r²SCAN predicts that W2IrRu [Cmmm, no. 65] has a calculated density of 18.53 g cm⁻³, an avg. NN distance r_NN of 2.750 Å, a unit-cell parameter a of 5.541 Å, a b lattice parameter of 7.724 Å, a lattice parameter c of 2.768 Å and a mean distance between the ruthenium site and the 12 closest atoms of 2.756 Å.
r²SCAN predicts that TaPtCu [P-6m2, no. 187] has a calculated density of 16.47 g cm⁻³, an avg. NN distance r_NN of 2.576 Å, a unit-cell parameter a of 4.338 Å, a lattice parameter c of 2.720 Å and a mean distance between the platinum site and the 11 closest atoms of 2.732 Å.
r²SCAN predicts that BaTaN2 [R-3m] has a calculated density of 9.952 g cm⁻³, an avg. NN distance r_NN of 2.326 Å, a unit-cell parameter a of 3.251 Å, a lattice parameter c of 18.94 Å and a mean distance between the barium site and the 6 closest atoms of 2.792 Å.
r²SCAN predicts that Pt2CuGa2 [P-3m1, no. 164] has a calculated density of 12.47 g cm⁻³, an avg. NN distance r_NN of 2.517 Å, a unit-cell parameter a of 4.191 Å, a lattice parameter c of 5.194 Å and a mean distance between the copper site and the 6 closest atoms of 2.591 Å.
r²SCAN predicts that Nb11Fe [Immm, no. 71] has a calculated density of 8.613 g cm⁻³, an avg. NN distance r_NN of 2.749 Å, a unit-cell parameter a of 4.676 Å, a b lattice parameter of 6.538 Å, a lattice parameter c of 13.59 Å and a mean distance between the iron site and the 8 closest atoms of 2.766 Å.
GGA-PBEsol gives BeZn2Te3 [Cc, no. 9] a calculated density of 5.611 g cm⁻³, an avg. NN distance r_NN of 2.496 Å, a unit-cell parameter a of 7.228 Å, a b lattice parameter of 12.55 Å, a lattice parameter c of 7.221 Å and a lattice parameter β (conventional cell) of 109.2 degrees.
GGA-PBEsol predicts that In2SnPb [F222, no. 22] has a calculated density of 8.509 g cm⁻³, an avg. NN distance r_NN of 3.342 Å, a mean nearest-neighbour (NN) distance of tin for a coordination number of 12 of 3.374 Å and a mean nearest-neighbour (NN) distance of lead for a coordination number of 12 of 3.374 Å.
r²SCAN predicts that ordered Hg0.4Zn0.6Se [R3m, no. 160] has a calculated density of 6.510 g cm⁻³, an avg. NN distance r_NN of 2.507 Å, a unit-cell parameter a of 4.132 Å, a lattice parameter c of 51.36 Å and a mean distance between the mercury site and the 4 closest atoms of 2.635 Å.
r²SCAN gives AgGaSTe [I2_12_12_1, no. 24] a calculated density of 5.450 g cm⁻³, an avg. NN distance r_NN of 2.463 Å, a unit-cell parameter a of 5.864 Å, a b lattice parameter of 6.279 Å, a lattice parameter c of 11.16 Å and a mean distance between the gallium site and the 4 closest atoms of 2.461 Å.
r²SCAN predicts that cubic tetranickel nitride (under biaxial strain of +2.4% in the (001) plane) has a calculated density of 7.949 g cm⁻³, an avg. NN distance r_NN of 2.008 Å, a shortest bond length from Ni to its first coordination sphere of 1.819 Å, a longest Ni–neighbour distance in the first coordination sphere of 2.673 Å and a strain along the (001) plane normal of -1.437 %.
r²SCAN gives AlGe2Sb [I-42d] a calculated density of 4.619 g cm⁻³, an avg. NN distance r_NN of 2.540 Å, a unit-cell parameter a of 5.942 Å, a lattice parameter c of 11.97 Å and a mean distance between the aluminum site and the 4 closest atoms of 2.498 Å.
r²SCAN gives NaAlSe2O8 [C2/m, no. 12] a calculated density of 3.683 g cm⁻³, an avg. NN distance r_NN of 1.720 Å, a unit-cell parameter a of 8.072 Å, a b lattice parameter of 5.309 Å, a lattice parameter c of 7.076 Å and a lattice parameter β (conventional cell) of 92.47 degrees.
r²SCAN predicts that NbNi3 [Pm-3n, no. 223] has a calculated density of 9.085 g cm⁻³, an avg. NN distance r_NN of 2.376 Å, a unit-cell parameter a of 4.616 Å and a mean distance between the niobium site and the 12 closest atoms of 2.580 Å.
r²SCAN gives Ti3Cu2Zn [P4/mmm, no. 123] a calculated density of 6.313 g cm⁻³, an avg. NN distance r_NN of 2.658 Å, a unit-cell parameter a of 3.053 Å, a lattice parameter c of 9.485 Å and a mean first-shell distance ⟨R⟩ for the Ti site of 2.819 Å.
r²SCAN predicts that CsBeAs [P-6m2, no. 187] has a calculated density of 4.534 g cm⁻³, an avg. NN distance r_NN of 2.757 Å, a unit-cell parameter a of 3.919 Å, a lattice parameter c of 5.969 Å and a mean distance between the cesium site and the 12 closest atoms of 3.745 Å.
r²SCAN predicts that Sc6In4AlGa [I4/mmm, no. 139] has a calculated density of 5.410 g cm⁻³, an avg. NN distance r_NN of 3.036 Å, a unit-cell parameter a of 4.470 Å, a lattice parameter c of 25.36 Å, a mean nearest-neighbour (NN) distance of aluminum for a coordination number of 12 of 3.018 Å and a mean nearest-neighbour (NN) distance of gallium for a coordination number of 12 of 3.018 Å.
r²SCAN gives ordered CdS0.6Te0.4 [C2, no. 5] a calculated density of 5.241 g cm⁻³, an avg. NN distance r_NN of 2.608 Å, a unit-cell parameter a of 13.71 Å, a b lattice parameter of 6.146 Å, a lattice parameter c of 9.702 Å and a lattice parameter β (conventional cell) of 134.9 degrees.
r²SCAN gives Sc2SnP [Cmcm, no. 63] a calculated density of 4.635 g cm⁻³, an avg. NN distance r_NN of 2.628 Å, a unit-cell parameter a of 4.020 Å, a b lattice parameter of 21.50 Å, a lattice parameter c of 3.972 Å and a mean distance between the tin site and the 9 closest atoms of 2.990 Å.
r²SCAN gives Hf3TaIn8 [I4/mmm, no. 139] a calculated density of 9.914 g cm⁻³, an avg. NN distance r_NN of 2.932 Å, a unit-cell parameter a of 6.120 Å, a lattice parameter c of 14.62 Å, a mean nearest-neighbour (NN) distance of hafnium for a coordination number of 12 of 3.090 Å and a mean nearest-neighbour (NN) distance of tantalum for a coordination number of 12 of 3.081 Å.
r²SCAN predicts that B5P3Sb2 [R3m, no. 160] has a calculated density of 4.570 g cm⁻³, an avg. NN distance r_NN of 2.025 Å, a unit-cell parameter a of 3.422 Å, a lattice parameter c of 41.97 Å and a mean distance between the boron site and the 4 closest atoms of 2.099 Å.
r²SCAN predicts that CaSrZnN2 [I4mm, no. 107] has a calculated density of 4.151 g cm⁻³, an avg. NN distance r_NN of 2.082 Å, a unit-cell parameter a of 3.738 Å, a lattice parameter c of 12.66 Å and a mean distance between the calcium site and the 5 closest atoms of 2.609 Å.
r²SCAN predicts that In5Ga2N7 [R3m] has a calculated density of 6.690 g cm⁻³, an avg. NN distance r_NN of 2.071 Å, a unit-cell parameter a of 3.432 Å, a lattice parameter c of 59.24 Å and a mean distance between the nitrogen site and the 4 closest atoms of 2.108 Å.
HSE predicts that BaPbHf2O6 [Cm, no. 8] has a calculated density of 8.338 g cm⁻³, an avg. NN distance r_NN of 2.108 Å, a unit-cell parameter a of 11.11 Å, a b lattice parameter of 4.020 Å, a lattice parameter c of 7.174 Å and a lattice parameter β (conventional cell) of 97.47 degrees.
r²SCAN predicts that Sc2Al2GeO8 [C2/m, no. 12] has a calculated density of 4.196 g cm⁻³, an avg. NN distance r_NN of 1.889 Å, a unit-cell parameter a of 11.24 Å, a b lattice parameter of 2.951 Å, a lattice parameter c of 9.779 Å and a lattice parameter β (conventional cell) of 122.8 degrees.
r²SCAN gives YBiV2O8 [I-4m2, no. 119] a calculated density of 5.271 g cm⁻³, an avg. NN distance r_NN of 1.820 Å, a unit-cell parameter a of 7.223 Å, a lattice parameter c of 6.374 Å, a mean nearest-neighbour (NN) distance of bismuth for a coordination number of 8 of 2.432 Å and a mean nearest-neighbour (NN) distance of yttrium for a coordination number of 8 of 2.386 Å.
r²SCAN predicts that InGa3As2P2 [Amm2] has a calculated density of 4.871 g cm⁻³, an avg. NN distance r_NN of 2.426 Å, a unit-cell parameter a of 3.998 Å, a b lattice parameter of 8.036 Å, a lattice parameter c of 11.37 Å and a mean nearest-neighbour (NN) distance of phosphorus for a coordination number of 4 of 2.429 Å.
r²SCAN predicts that Ta2W3Ni [R-3m] has a calculated density of 16.73 g cm⁻³, an avg. NN distance r_NN of 2.716 Å, a unit-cell parameter a of 5.130 Å, a lattice parameter c of 12.70 Å and a mean distance between the tungsten site and the 6 closest atoms of 2.571 Å.
GGA-PBEsol gives Y2NiMg [P4/mmm] a calculated density of 4.768 g cm⁻³, an avg. NN distance r_NN of 3.000 Å, a unit-cell parameter a of 3.410 Å, a lattice parameter c of 7.811 Å and a mean distance between the magnesium site and the 14 closest atoms of 3.445 Å.
r2SCAN+D3(BJ) gives TiPt3S6Se2 [P3m1, no. 156] a calculated density of 6.907 g cm⁻³, an avg. NN distance r_NN of 2.422 Å, a unit-cell parameter a of 3.558 Å, a lattice parameter c of 21.56 Å and a mean distance between the titanium site and the 6 closest atoms of 2.454 Å.
r²SCAN predicts that Hf6CO2 [P-31m] has a calculated density of 13.22 g cm⁻³, an avg. NN distance r_NN of 2.250 Å, a unit-cell parameter a of 5.606 Å, a lattice parameter c of 5.144 Å and a mean distance between the hafnium site and the 3 closest atoms of 2.271 Å.
GGA-PBEsol gives ZrGe5O3 [P31m, no. 157] a calculated density of 6.270 g cm⁻³, an avg. NN distance r_NN of 2.199 Å, a unit-cell parameter a of 5.238 Å, a lattice parameter c of 5.600 Å and a mean distance between the germanium site and the 3 closest atoms of 2.411 Å.
r²SCAN gives Cu2ZnGeTeSe3 [P1] a calculated density of 5.664 g cm⁻³, an avg. NN distance r_NN of 2.430 Å, a unit-cell parameter a of 5.706 Å, a b lattice parameter of 5.711 Å, a lattice parameter c of 6.933 Å and a mean nearest-neighbour (NN) distance of tellurium for a coordination number of 4 of 2.576 Å.